Calculated properties

r2SCAN+rVV10 gives (Ta, Li) co-doped rutile TiO2 with 3 Ta and 1 Li on Ti sites in 16 formula units (lowest-energy arrangement identified, zero stress, space group Cm (No. 8)) (remark: not checked against measurements; the rutile cell can't hold a distortion that may lower it) an average Ta bond length of 1.971 Å, a d_min of Ta bonds of 1.889 Å, an ECoN(Ta) of 5.9, a largest tantalum shift from the ideal position of 0.11 Å, an average Ti bond length of 1.954 Å and a d_min of Ti bonds of 1.840 Å.